DFT results

| Crystal | System | Method | Remark | Result |
|---|---|---|---|---|
| bare α-Al2O3(0001) | ordered monolayer of the thiol C11H24OS (R-SH → RS* + H*, R = 11-hydroxyundecyl, H* on a surface anion), 3.41 molecules per nm², 2 per cell | rev-vdW-DF2 | this kind of calculation missed its lab check; such changes were mostly too negative | work function shift relative to the uncoated surface, from the vacuum potential step in the absence of band bending 1.05 eV |
| bare W(110) substrate | ordered monolayer of the alkyne C8H6 (R-C≡CH → RCC* + ½ H2, R = phenyl), Γ = 3.54 molecules nm⁻², 1/cell | r2SCAN+rVV10 on rev-vdW-DF2 geometries | this kind of calculation missed its lab check; such changes were mostly too negative | work-function modification Δϕ due to the coating -1.07 eV |
| bare Pt(111) | ordered monolayer of the thiol C6H6S (R-SH → RS* + ½ H2, R = phenyl), 3.75 molecules per nm², 1 per cell | rev-vdW-DF2 | this kind of calculation missed its lab check; such changes were mostly too negative | work-function modification Δϕ due to the coating -1.97 eV |
| bare Cu(100) substrate | ordered monolayer of the sulfonic acid C18H38O3S (R-SO3H → RSO3* + ½ H2, R = octadecyl), Γ = 4.51 molecules nm⁻², 2/cell | optB88-vdW on rev-vdW-DF2 geometries | this kind of calculation missed its lab check; such changes were mostly too negative; noisy by about 0.05 eV | work-function modification Δϕ due to the coating -1.14 eV |
| bare Ru(0001) substrate | ordered monolayer of the phosphonic acid C11H25O3P (R-PO(OH)2 → RPO3H* + ½ H2, R = undecyl), Γ = 3.97 molecules nm⁻², 1/cell | r2SCAN+rVV10 on rev-vdW-DF2 geometries | this kind of calculation missed its lab check; such changes were mostly too negative | work-function modification Δϕ due to the coating -2.49 eV |
| bare Ag(111) | ordered monolayer of the thiol C12H26S (R-SH → RS* + ½ H2, R = dodecyl), 3.97 molecules per nm², 2 per cell | BEEF-vdW on rev-vdW-DF2 geometries | this kind of calculation missed its lab check; without the metal adatoms that real thiolates bind; such changes were mostly too negative | work-function modification Δϕ due to the coating -0.55 eV |
| pristine anatase TiO₂(101) | ordered monolayer of the phosphonic acid C12H11O3P (R-PO(OH)2 → RPO3H* + H*, R = biphenyl-4-yl, H* on a surface anion), Γ = 3.45 molecules nm⁻², 2/cell | optB88-vdW on rev-vdW-DF2 geometries | this kind of calculation missed its lab check; such changes were mostly too negative | work function shift relative to the uncoated surface, from the vacuum potential step in the absence of band bending -1.62 eV |
| α-cristobalite SiO₂(101) slab with a single-silanol surface coverage of 4.9 per nm² | ordered monolayer of the silanetriol C11H24O3Si (O-H* + R-Si(OH)3 → O-Si(OH)2R* + H2O, R = undec-10-enyl), Γ = 4.9 molecules nm⁻², 2/cell | r2SCAN+rVV10 on rev-vdW-DF2 geometries | this kind of calculation missed its lab check; such changes were mostly too negative; the silanes aren't cross-linked | work function shift relative to the uncoated surface, from the vacuum potential step in the absence of band bending 0.32 eV |
| bare Co(0001) substrate | ordered monolayer of the sulfonic acid C8H18O3S (R-SO3H → RSO3* + ½ H2, R = octyl), Γ = 4.76 molecules nm⁻², 1/cell | rev-vdW-DF2 | this kind of calculation missed its lab check; such changes were mostly too negative | work-function modification Δϕ due to the coating -0.82 eV |
| bare TiN(100) surface | ordered monolayer of the phosphonic acid C8H19O3P (R-PO(OH)2 → RPO3H* + ½ H2, R = octyl), Γ = 3.2 molecules nm⁻², 2/cell | optB88-vdW on rev-vdW-DF2 geometries | this kind of calculation missed its lab check; such changes were mostly too negative; noisy by about 0.05 eV | work-function modification Δϕ due to the coating 0.36 eV |
| bare Cu₂O(111) surface | ordered monolayer of the phosphonic acid C11H25O3P (R-PO(OH)2 → RPO3H* + H*, R = undecyl, H* on a surface anion), Γ = 3.23 molecules nm⁻², 1/cell | optB88-vdW on rev-vdW-DF2 geometries | this kind of calculation missed its lab check; such changes were mostly too negative; a non-stoichiometric surface may be more stable; includes a rearrangement of the surface | work function shift relative to the uncoated surface, from the vacuum potential step in the absence of band bending -0.84 eV |
| bare (1̄11)-oriented monoclinic HfO₂ surface | ordered monolayer of the thiol C6HF5S (R-SH → RS* + H*, R = pentafluorophenyl, H* on a surface anion), Γ = 2.29 molecules nm⁻², 1/cell | rev-vdW-DF2 | this kind of calculation missed its lab check; such changes were mostly too negative | work function shift relative to the uncoated surface, from the vacuum potential step in the absence of band bending 0.19 eV |
| bare (001)-oriented monoclinic WO₃ surface | ordered monolayer of the phosphonic acid C11H25O3P (R-PO(OH)2 → RPO3H* + H*, R = undecyl, H* on a surface anion), Γ = 3.69 molecules nm⁻², 2/cell | optB88-vdW on rev-vdW-DF2 geometries | this kind of calculation missed its lab check; such changes were mostly too negative; protons moved, so the layer isn't quite the equation's product | work function shift relative to the uncoated surface, from the vacuum potential step in the absence of band bending -1.77 eV |
| bare Au(111) substrate | ordered monolayer of the thiol C6HF5S (R-SH → RS* + ½ H2, R = pentafluorophenyl), Γ = 3.43 molecules nm⁻², 2/cell | optB88-vdW on rev-vdW-DF2 geometries | this kind of calculation missed its lab check; without the metal adatoms that real thiolates bind; such changes were mostly too negative; noisy by about 0.05 eV; without the herringbone reconstruction | work-function modification Δϕ due to the coating 0.17 eV |
| bare monoclinic ZrO2(-111) | ordered monolayer of the phosphonic acid C6H7O3P (R-PO(OH)2 → RPO3H* + H*, R = phenyl, H* on a surface anion), 2.25 molecules per nm², 1 per cell | BEEF-vdW on rev-vdW-DF2 geometries | this kind of calculation missed its lab check; such changes were mostly too negative; protons moved, so the layer isn't quite the equation's product | work function shift relative to the uncoated surface, from the vacuum potential step in the absence of band bending -1.11 eV |
| hydrogen-terminated silicon (111) surface with a single hydrogen atom on every outermost silicon atom | ordered monolayer of the alkene C14H28 (Si-H* + R-CH=CH2 → Si-CH2CH2R*, R = dodecyl), Γ = 5.21 molecules nm⁻², 2/cell | r2SCAN+rVV10 on rev-vdW-DF2 geometries | this kind of calculation missed its lab check; such changes were mostly too negative | work function shift relative to the uncoated surface, from the vacuum potential step in the absence of band bending -0.92 eV |
| bare Mo(110) | ordered monolayer of the amine C4H11N (R-NH2 → RNH2*, R = butyl), 3.58 molecules per nm², 1 per cell | r2SCAN+rVV10 on rev-vdW-DF2 geometries | this kind of calculation missed its lab check; such changes were mostly too negative | work-function modification Δϕ due to the coating -2.48 eV |
| bare wurtzite ZnO(10-10) | ordered monolayer of the phosphonic acid C18H39O3P (R-PO(OH)2 → RPO3H* + H*, R = octadecyl, H* on a surface anion), Γ = 3.98 molecules nm⁻², 2/cell | r2SCAN+rVV10 on rev-vdW-DF2 geometries | this kind of calculation missed its lab check; such changes were mostly too negative; a proton has passed between the heads, so the equation gives their average form | work function shift relative to the uncoated surface, from the vacuum potential step in the absence of band bending -0.22 eV |